Computed values

Crystal  Space group  Functional  Result
BiSbTe$_{3}$  P2/m, No. 10  rev-vdW-DF2  mass density 7.00 g/cm^3; E$_{hull}$ (compound itself excluded from the hull) 0 meV/atom
marcasite-type MnSb2  Pnnm  r2SCAN  mass density 6.80 g/cm^3; E$_{hull}$ (compound itself excluded from the hull) 48 meV/atom; cohesive energy (E$_{coh}$) 2.88 eV atom⁻¹; DOS(E$_{F}$) 0.36 per eV per atom